α-cristobalite SiO<sub>2</sub>(101) with 4.9 Q³ silanols/nm², O atom (in C8H21HfN2O2; bonded to H and C; accepting 2 H bonds from O, donating an H bond to O) of the adsorbed product of the step O-Hf(NEtMe)3* + glycol → O-Hf(NEtMe)2(OCH2CH2OH)* + HNEtMe (earlier: Hf(NEtMe)4 binds at O-H and loses NEtMe as HNEtMe), surface coverage 0.61 nm⁻² | HSE06 ΔSCF on r²SCAN+rVV10 geometries (remark: its lab check passed, but had no case like this; the product may have lower forms) | core-level O 1s binding energy (from the vacuum level of the adsorbate-free surface, calibrated to one measured line): 539.10 eV | core-level O 1s binding-energy shift (relative to the substrate's own line): 1.15 eV